{"formula": "4H-SiC", "case": "defect pair of a carbon-on-silicon antisite and vanadium incorporated on the silicon sublattice, 4H polytype, charge 0, spin 1/2, on the quasi-cubic site of Si and the quasi-cubic site of Si, about C1 symmetry, nucleus: C with 3 Si at 1.87 to 1.88 Å and 1 V at 1.99 Å, 1.99 Å from the atom with the most spin", "xc": "PBEsol on HSE06 geometries", "¹³C isotropic hyperfine parameter a_iso [MHz]": -14.5, "¹³C anisotropic hyperfine parameter b (A∥ = a + 2b) [MHz]": 0.82, "net unpaired spin inside the atomic Voronoi polyhedron [electrons]": -0.004}
{"formula": "C", "sg": "Fd-3m", "case": "Cr on C's site, charge 0, spin 1, about Td symmetry, nucleus: C with 3 C at 1.50 to 1.51 Å and 1 Cr at 1.78 Å, 1.78 Å from the atom with the most spin, mean of 4 alike", "xc": "PBEsol on HSE06 geometries", "¹³C isotropic hyperfine parameter a_iso [MHz]": -13.8, "¹³C anisotropic hyperfine parameter b (A∥ = a + 2b) [MHz]": 0.13, "net unpaired spin inside the atomic Voronoi polyhedron [electrons]": -0.006}